{"formula": "ZrSe3(001) [P21/m]/MgBr2(0001) [P-3m1] interface", "xc": "r²SCAN+rVV10", "work of interfacial separation [J/m²]": 0.21, "closest atomic contact across the interface [Å]": 3.68, "interface dipole [eV]": 0.03}
{"formula": "Fm-3m SrF2(111) on Cmce KO(111)", "xc": "r²SCAN+rVV10", "work of interfacial separation [J/m²]": 0.18, "closest atomic contact across the interface [Å]": 2.64, "interface dipole [eV]": 0.59}
{"formula": "IrSi(010) [Pnma]/Ti2N(210) [P42/mnm] interface", "xc": "r²SCAN+rVV10", "work of interfacial separation [J/m²]": 4.11, "closest atomic contact across the interface [Å]": 1.93, "contact potential difference Φ(IrSi) − Φ(Ti2N) [eV]": 0.93}
{"formula": "BAs(110) [F-43m]/CaS(100) [Fm-3m] interface", "xc": "r²SCAN+rVV10", "work of interfacial separation [J/m²]": 0.33, "closest atomic contact across the interface [Å]": 2.01, "interface dipole [eV]": 1.24}
{"formula": "TmTl(110) [Pm-3m]/Dy2O3(110) [Ia-3] interface", "xc": "r²SCAN+rVV10", "remark": "this method failed a lab check: work of separation", "work of interfacial separation [J/m²]": 2.16}
{"formula": "YZn(100) [Pm-3m]/Sr4As2O(001) [I4/mmm] interface", "xc": "r²SCAN+rVV10", "remark": "this method failed a lab check: work of separation", "work of interfacial separation [J/m²]": 1.17}
{"formula": "HoTl(110) [Pm-3m]/ZrCoBi(110) [F-43m] interface", "xc": "r²SCAN+rVV10", "remark": "this method failed a lab check: work of separation", "work of interfacial separation [J/m²]": 2.13}
{"formula": "Co2MnSi(110) [Fm-3m]/NiB(111) [Cmcm] interface", "xc": "r²SCAN+rVV10", "work of interfacial separation [J/m²]": 3.68, "closest atomic contact across the interface [Å]": 1.98, "contact potential difference Φ(Co2MnSi) − Φ(NiB) [eV]": -0.57}
{"formula": "C2/c BiO2(100) on Pnma MoO3(100)", "xc": "r²SCAN+rVV10", "work of interfacial separation [J/m²]": 0.23, "closest atomic contact across the interface [Å]": 2.97, "interface dipole [eV]": -1.12}
{"formula": "I4/mmm MoSi2(101) on P-3m1 Ge2Sb2Te5(0001)", "xc": "r²SCAN+rVV10", "remark": "this method failed a lab check: work of separation", "work of interfacial separation [J/m²]": 0.92}
{"formula": "La2BiO2(103) [I4/mmm]/TiW(110) [Fd-3m] [bcc (110)] interface", "xc": "r²SCAN+rVV10", "work of interfacial separation [J/m²]": 2.27, "closest atomic contact across the interface [Å]": 2.01, "contact potential difference Φ(La2BiO2) − Φ(TiW) [eV]": -1.11}
{"formula": "Pmmn Cu3Al(001) on C2/c Pd5B2(100)", "xc": "r²SCAN+rVV10", "work of interfacial separation [J/m²]": 3.16, "closest atomic contact across the interface [Å]": 2.39, "contact potential difference Φ(Cu3Al) − Φ(Pd5B2) [eV]": -0.46}